First-principles data

With hybrid DFT (HSE06), we obtain for Y2SiGeO7 (P21/m) (remark: doubtful: it includes the strain energy of another functional's geometry) an alloy formation enthalpy from the P21/m parent compounds Y2Si2O7 and Y2Ge2O7 of 0.353 meV per atom. Calculations on Y4Si3GeO14 (Pm) with SOGGA11 (remark: doubtful: it includes the strain energy of another functional's geometry) yield an alloy formation enthalpy from the P21/m parent compounds Y2Si2O7 and Y2Ge2O7 of 3.370 meV per atom. With DFT (LDA), we obtain for Y4SiGe3O14 (Pm) (remark: doubtful: it includes the strain energy of another functional's geometry) an alloy formation enthalpy from the P21/m parent compounds Y2Si2O7 and Y2Ge2O7 of 1.611 meV per atom.